{"formula": "tetragonal TaCO4", "sg": "P42/mnm, #136", "xc": "r2SCAN+rVV10", "net magnetic moment μ [μ_B/atom]": 0.00}
{"formula": "triclinic Zn3Fe2Al4Te12", "sg": "P1, #1", "xc": "HSE06", "calculated energy gap [eV]": 1.32}